Calculated properties

Compound & Case & Functional & Result \\
\hline
a single Fe adatom at a close-packed step of Pt(100) & - & r2SCAN+rVV10 & energy change on moving from the terrace to the foot of the step -0.192 eV \\
germanium & complex of substitutional phosphorus and substitutional boron, at the measured lattice, charge 0, C3v symmetry, local vibrational mode: the 2nd highest of 4, mainly a stretch of P-B & r2SCAN & harmonic wavenumber ν̃ 501 cm⁻¹; harmonic wavenumber for a supercell of 64 lattice sites with single-k-point sampling 490 cm⁻¹; harmonic local-mode frequency with boron-10 substituted for the defect's boron-11 atom 522 cm⁻¹ \\